First-principles data

With DFT-r2SCAN, we obtain for Fe$_{6}$TeO$_{12}$ (R$\bar{3}$) a net spin moment of 0.00 Bohr magnetons per atom.

Calculations on Ta$_{2}$MoN$_{5}$ (C2/m) with DFT-r2SCAN yield a formation energy from the elements of -0.92 eV atom⁻¹.

With r2SCAN+U, we obtain for Cu3VO3 (P-3) a volumetric mass density of 6.45 g/cm³, a signed distance to the hull of all other phases (positive above) of 43 meV atom⁻¹ and a total DOS at the Fermi energy of 0.08 per eV per atom.

Calculations on ScMn$_{2}$Al (I4/mmm) with DFT-r2SCAN yield an atomic volume of 16.2 Å^3/atom.

Calculations on TiCuSi$_{2}$ (P4/nmm) with DFT-r2SCAN yield a volumetric mass density of 5.12 g/cm³, a cohesive energy of 4.91 eV atom⁻¹ and a total DOS at the Fermi energy of 0.474 per eV per atom.

With the relaxation of a second structure type (r2SCAN), we obtain for NaCdAs (P6$_{3}$mc) a change in DFT band gap on going to the half-Heusler structure of -0.10 eV and a volume change on transformation to the half-Heusler structure of 5.8 %.

Calculations on Ge$_{2}$VS$_{7}$ (C2/m) with r2SCAN+rVV10 yield a formation energy from the elements of -0.50 eV atom⁻¹.

With DFT-r2SCAN, we obtain for Fe$_{4}$Ni$_{2}$Pt (I4/mmm) (remark: the magnetic order is undecided) a max. atomic moment of 3.11 Bohr magnetons, a saturation magnetization of 1.88 T, an unsigned degree of spin polarisation at E$_{F}$ of 62 % and an E(lowest non-FM order) − E(FM) of 2 meV per magnetic atom.

Calculations on Fe2Ga2Ge3 (P-4m2) with DFT-r2SCAN yield a signed distance to the hull of all other phases (positive above) of 66 meV atom⁻¹, a cohesive energy of 3.81 eV atom⁻¹ and a total DOS at the Fermi energy of 0.32 per eV per atom.

Calculations on the (211) surface of TiNbMn4SnSb (P4/mmm) with DFT-r2SCAN yield a γ$_{surf}$ of 1.35 J/m^2.

With r2SCAN+rVV10, we obtain for NaLiMg3S4 (P3m1) a G of 24 GPa and an E-modulus of 62 GPa.

With DFT-r2SCAN, we obtain for NaAgSiF$_{6}$ (P2$_{1}$/c) a volumetric mass density of 4.04 g/cm³, a signed distance to the hull of all other phases (positive above) of 10 meV atom⁻¹ and a cohesive energy of 4.44 eV atom⁻¹.

With r2SCAN+U, we obtain for Mo$_{10}$O$_{27}$ (P2/m) a max. atomic moment of 1.12 Bohr magnetons, a saturation magnetization of 0.01 T, an unsigned degree of spin polarisation at E$_{F}$ of 2 % and an E(lowest non-FM order) − E(FM) of -119.5 meV per magnetic atom.

Calculations on Rb3YNb2O8 (P-3m1) with DFT-HSE06 yield a theoretical E$_{gap}$ of 5.93 eV.

Calculations on WRe$_{2}$Os$_{2}$C$_{2}$(10$\bar{1}$0) (P6$_{3}$/mmc) with DFT-r2SCAN yield an E$_{vac}$ − E$_{F}$ of 5.10 eV.

With r2SCAN+rVV10, we obtain for La$_{2}$ZnZrO$_{6}$ (Cmc2$_{1}$) an atomic volume of 14.0 Å^3/atom.